Computed values

PBEsol run on BaSrGa2 (P4/mmm) finished: minimum optical phonon frequency ω_min at the Γ point (imaginary modes negative) = 67.01 1/cm
HSE06 run on Cd3ZnSe4 (P-4m2) finished: calculated electronic band gap = 1.64 eV
HISS run on Zn2Au2MgSr (P-3m1) finished: V/N = 21.5 A^3/atom
PBEsol run on Cu2PbO3 (Cmmm), fixed BaCu2O3 cell (remark: doubtful: a control may not isolate what it is meant to, or may not be quite as described; without LO-TO splitting) finished: highest-frequency Γ mode without LO–TO splitting = 613 1/cm